Simulation summary

| compound | symmetry | system | method | remark | result |
|---|---|---|---|---|---|
| Hf₂ZrFe₆Al₃ | Immm, No. 71 | - | PBEsol | - | density of states within about 0.4 eV of the Fermi level 1.015 states/eV per atom; spin polarisation near the Fermi level -47.37 %; shear modulus (Hill average) 100.8 GPa; Young's modulus (Hill average) 255.7 GPa; highest zone-centre vibration of the computed cell 330.7 cm⁻¹; largest spin moment on one atom 0.523 μB |
| tin monoarsenide (SnAs) | I4mm, No. 107 | - | WC | - | density of states within about 0.4 eV of the Fermi level 0.299 states/eV per atom |
| Nb₂CP MAX phase | - | - | r2SCAN | - | density of states within about 0.4 eV of the Fermi level 0.322 states/eV per atom |
| NbCo₂Al₃ | P4/mmm, No. 123 | Al-site Cd (8-fold site), substituted fraction x = 1/12 | r2SCAN | - | density of states within about 0.4 eV of the Fermi level 0.474 states/eV per atom |
| α′-Ag3In | Pm-3m | Lu substituting for Ag, 1 in 24 | HISS | doubtful | density of states within about 0.4 eV of the Fermi level 0.278 states/eV per atom |
| Hf4VC5 | I4/mmm | neutral Hf vacancy (site 2 of 2), 50-atom cell | r²SCAN+SOC | - | density of states within about 0.4 eV of the Fermi level 0.291 states/eV per atom |
| Ta₆GeSe₁₁ | P3, No. 143 | two solute atoms far from each other | r²SCAN+D3(BJ) | - | density of states within about 0.4 eV of the Fermi level 0.623 states/eV per atom; interaction energy of the pair (negative for attraction) 0.055 eV |
| D022 TaPd3 | I4/mmm | In substituting for Pd (site 1 of 2), 1 in 27 | PBEsol | - | density of states within about 0.4 eV of the Fermi level 0.408 states/eV per atom |
| Ni3Au2CuSn6 | P-31m | neutral Ni-on-Au antisite, 36-atom cell | r²SCAN+rVV10 | - | density of states within about 0.4 eV of the Fermi level 0.411 states/eV per atom |
| HfZrTiNi₄As₄ | Pm, No. 6 | Ti-site Ta, substituted fraction x = 1/4 | mBEEF | - | density of states within about 0.4 eV of the Fermi level 0.392 states/eV per atom |
| BaPd₂Ag₄ | I4/mmm, No. 139 | neutral Ag vacancy, supercell size: 28 atoms | PBEsol | - | density of states within about 0.4 eV of the Fermi level 0.350 states/eV per atom |
| Ti₅Mo₅Ge₃Si₃ | Cm, No. 8 | - | N12 | - | density of states within about 0.4 eV of the Fermi level 0.614 states/eV per atom |
| Sc8C3N | R-3m | neutral H interstitial, 48-atom cell | r2SCAN | - | density of states within about 0.4 eV of the Fermi level 0.563 states/eV per atom |
| HfZr₂Zn₃ | P4/mmm, No. 123 | neutral O in an interstitial position, supercell size: 24 atoms | r2SCAN | - | density of states within about 0.4 eV of the Fermi level 0.418 states/eV per atom |
| TiNbAl₃Pt₃ | Pmm2, No. 25 | - | LDA | - | density of states within about 0.4 eV of the Fermi level 0.662 states/eV per atom |
| TaV₃Mo₄ | Pmmm, No. 47 | - | OFR2 | - | density of states within about 0.4 eV of the Fermi level 0.853 states/eV per atom |